r2SCAN+D4 run on orthorhombic Al2NP (space group Pmn2_1) (remark: doubtful) finished: hole effective mass (harmonic mean over directions) = 0.413 m0
r²SCAN run on tetragonal MgSc2SiO6 (space group I4/m) (remark: doubtful) finished: hole effective mass (harmonic mean over directions) = 3.270 m0
DFT-LDA run on CaSnAs2 (space group I-42d) finished: hole effective mass (harmonic mean over directions) = 0.268 m0
AM05 run on Ba2AlVO6 (space group Fm-3m) finished: hole effective mass (harmonic mean over directions) = 1.165 m0
r²SCAN run on BaBiPO6 (space group P312) (remark: doubtful) finished: hole effective mass (harmonic mean over directions) = 5.011 m0
optPBE-vdW run on rhombohedral KLa2FeO6 (space group R-3) finished: hole effective mass (harmonic mean over directions) = 2.148 m0, maximum local spin moment = 2.358 Bohr magnetons
GGA-PBEsol run on monoclinic K3RbAg2Bi2 (space group Pm) finished: hole effective mass (harmonic mean over directions) = 1.526 m0, Voigt–Reuss–Hill shear modulus = 8.16 GPa, polycrystalline Young's modulus (Hill) = 21.09 GPa, Poisson's ratio (Hill) = 0.292, longitudinal wave speed cL in a polycrystal = 2.388 km s⁻¹
mBJ+SOC run on trigonal KLiZnTe2 (space group P3m1) finished: hole effective mass (harmonic mean over directions) = 0.572 m0
N12 run on orthorhombic Sr2SnTe3Se (space group Ama2) (remark: doubtful) finished: hole effective mass (harmonic mean over directions) = 0.432 m0
GGA-PBEsol run on tetragonal Ba2MgF6 (space group I4/mmm) (remark: doubtful) finished: hole effective mass (harmonic mean over directions) = 2.350 m0
r2SCAN+rVV10 run on MgCu2ZrTe4 (space group I-42m) finished: hole effective mass (harmonic mean over directions) = 0.997 m0
r²SCAN run on tetragonal MgHgSi2Sb4 (space group I-4) finished: hole effective mass (harmonic mean over directions) = 0.115 m0, Voigt–Reuss–Hill shear modulus = 24.39 GPa, polycrystalline Young's modulus (Hill) = 62.96 GPa, single-crystal elastic constant C11 = 74.38 GPa, single-crystal elastic constant C12 = 38.05 GPa